When Cu (Fm-3m) is measured, the shear modulus is 48.3 GPa (fcc), the Young's modulus is 117 GPa (bulk material), the C11 is 168.4 GPa (fcc), the C12 is 121.4 GPa (cubic, single crystal, 298 K) and the C44 is 75 GPa (single crystal, 300 K). PET-MAD-S 1.6 (machine-learned potential) predicts that Cu (Fm-3m, cubic) has a shear modulus (Hill average) of 44.25 GPa, a Young's modulus (Hill average) of 119.4 GPa, an elastic constant C11 of 164.2 GPa, an elastic constant C12 of 115.8 GPa and an elastic constant C44 of 66.26 GPa.
SevenNet-l3i5 (machine-learned potential) gives cubic Laves phase LuAl2 (Fd-3m, cubic) a shear modulus (Hill average) of 37.26 GPa, a Young's modulus (Hill average) of 97.31 GPa, an elastic constant C11 of 128.1 GPa, an elastic constant C12 of 61.33 GPa, an elastic constant C44 of 40.11 GPa and a Poisson's ratio (Hill average) of 0.306.
MACE-MPA-0 (machine-learned potential) gives Mo10Ge3Si3 (Fmm2) a shear modulus (Hill average) of 96.51 GPa, a Young's modulus (Hill average) of 255.3 GPa, a Poisson's ratio (Hill average) of 0.323, a longitudinal speed of sound in a polycrystal of 6.412 km/s, a transverse speed of sound in a polycrystal of 3.279 km/s and an elastic Debye temperature of 447.6 K.
PET-OMAD-S (machine-learned potential) predicts that Li3V3S5Se (Cm, monoclinic) has a shear modulus (Hill average) of 43.33 GPa and a Young's modulus (Hill average) of 108.2 GPa.
PET-OMat-S (machine-learned potential) gives VW2MoSi8 (P4/mmm, tetragonal) a shear modulus (Hill average) of 153.8 GPa, a Young's modulus (Hill average) of 366.9 GPa, an elastic constant C11 of 338.1 GPa, an elastic constant C12 of 142.7 GPa, an elastic constant C13 of 100.5 GPa and an elastic constant C33 of 433.4 GPa.
As measured, TiN (Fm-3m) has a shear modulus of 192 GPa (cubic), a Young's modulus of 440 GPa, a C11 of 625 GPa (cubic), a C12 of 165 GPa (cubic), a C44 of 163 GPa (cubic) and a Poisson's ratio of 0.25. GFN1-xTB (tight binding) gives rock-salt TiN (Fm-3m, cubic) a shear modulus (Hill average) of 101.3 GPa, a Young's modulus (Hill average) of 265.6 GPa, an elastic constant C11 of 369.1 GPa, an elastic constant C12 of 167.2 GPa, an elastic constant C44 of 101.5 GPa and a Poisson's ratio (Hill average) of 0.311.
DFT (PBEsol) predicts that InGaSb2 (P3m1, trigonal) (remark: doubtful) has a shear modulus (Hill average) of 23.83 GPa, a Young's modulus (Hill average) of 60.93 GPa, an elastic constant C11 of 78.95 GPa, an elastic constant C12 of 31.35 GPa, an elastic constant C13 of 23.73 GPa and an elastic constant C33 of 97.35 GPa.
PET-OMat-S (machine-learned potential) gives TaIrO4 (Pmmm, orthorhombic) a shear modulus (Hill average) of 80.42 GPa, a Young's modulus (Hill average) of 217.3 GPa, a Poisson's ratio (Hill average) of 0.351, a longitudinal speed of sound in a polycrystal of 5.784 km/s, a transverse speed of sound in a polycrystal of 2.770 km/s and an elastic Debye temperature of 410.3 K.